Computed values

Within HSE, the N$_\text{C}$-S$_\text{C}$ associate in carbon [Fd$\bar{3}$m] (charge +2, spin 1/2, about C3v symmetry, nucleus: C with 4 C at 1.53 to 1.55 Å, 3.17 Å from the atom with the most spin, mean of 6 alike) is found to have a carbon-13 contact hyperfine coupling of 6.76 MHz, a dipolar ¹³C hyperfine coupling constant T (A∥ = a$_{iso}$ + 2T) of 0.84 MHz, a local spin population from Voronoi analysis of 0.005 electrons, a s-orbital spin population in the atom's PAW sphere of 0.001 electrons and a p-orbital spin population in the atom's PAW sphere of 0.002 electrons.